First-principles data

crystal	symmetry	case	method	remark	result
tetragonal Ga₂Ir₄SrGe₄(001) slab	I-42m, tetragonal	8.9 Å film	DFT (PBEsol)	-	work function 4.9 eV
monoclinic In₃GaP₃As	Pm, monoclinic	-	r2SCAN meta-GGA	-	volume 25 Å³/atom
orthorhombic GaB₂P₃(100) slab	Imm2, orthorhombic	8.4 Å film	HSE06 hybrid DFT	-	electron affinity 4.6 eV
tetragonal AgNiZr₄	P4/mcc, tetragonal	-	WC	-	theoretical band gap 0.0 eV
CsAlTe2	I4/mcm	(100) surface, 4.5 Å film	LAK	doubtful: it includes the strain energy of another functional's geometry	surface energy 0.2 J/m2
rhombohedral Al₃GaPSb₃(11-20) slab	R3m, rhombohedral	10.6 Å film	DFT-LDA	doubtful: it includes the strain energy of another functional's geometry	surface energy 0.7 J/m2
tetragonal Ga₂SbBi	P-4m2, tetragonal	neutral bismuth vacancy defect, 32-atom cell, from the pure elements	SOGGA	doubtful	formation energy 1.8 eV
tetragonal ZnRh₃	I4/mmm, tetragonal	neutral oxygen interstitial, 32-atom cell, Zn-rich	r2SCAN meta-GGA	-	formation energy 1.4 eV
triclinic Sn₄Si₄C₃Ge₅	P1, triclinic	bismuth dopant on a germanium site (site 1 of 5), 1 in 10	HSE06 hybrid DFT	-	substitution energy 1.7 eV
Mg3Ru2Ga3	P-62m	neutral Ru vacancy, 24-atom cell, from the pure elements	PET-MAD-S 1.6 (machine-learned potential)	-	formation energy 0.8 eV
monoclinic Zn₃Mg₃S₅Se(010) slab	Cm, monoclinic	17.7 Å film	HSE12	-	theoretical band gap 4.0 eV
LaIrIn4	Pmma	(001) surface, 7.4 Å film	r2SCAN meta-GGA	-	density of states within about 0.2 eV of the Fermi level 0.636 states/eV per atom
tetragonal RuTi₂(100) slab	I4/mmm, tetragonal	7.6 Å film	DFT (PBEsol)	-	surface energy 2.8 J/m2
hexagonal Co₃CeB₂	P6/mmm, hexagonal	aluminum dopant on a cobalt site, 1 in 18	DFT (PBEsol)	-	density of states within about 0.4 eV of the Fermi level 0.776 states/eV per atom
Ba5Rh2Au	Fmmm	neutral Rh interstitial, 32-atom cell	DFT-LDA	-	density of states within about 0.4 eV of the Fermi level 0.638 states/eV per atom
trigonal Ga₃Fe₂(0001) slab	P-3m1, trigonal	19.5 Å film	HSE06 hybrid DFT	-	density of states within about 0.2 eV of the Fermi level 0.280 states/eV per atom; spin polarisation near the Fermi level -16.63 %; largest spin moment on one atom 3.043 μB